Calculated properties

formula & space group & system & experiment & functional & result \\
\hline
Y3Ni8Ge8 & I4/mmm, No. 139 & compare: mixture & - & GGA-PBEsol & PBEsol equilibrium volume 14.96 Å3/atom; PBEsol formation energy -0.628 eV per atom \\
alpha-ThSi2-type LaSi2 & - & compare: mixture & formation enthalpy = -44.4 kcal/mol (298 K) & GGA-PBEsol & PBEsol equilibrium volume 20.99 Å3/atom; PBEsol formation energy -0.727 eV per atom \\
Ca6Zn2As2Se5 & R-3m & compare: mixture & - & GGA-PBEsol & PBEsol equilibrium volume 23.59 Å3/atom; PBEsol formation energy -1.585 eV per atom \\
Sr5PtBi3 & P63/mcm, No. 193 & compare: mixture & - & GGA-PBEsol & PBEsol equilibrium volume 33.67 Å3/atom; PBEsol formation energy -0.878 eV per atom; highest PBEsol on-site magnetic moment 0.00 Bohr magnetons \\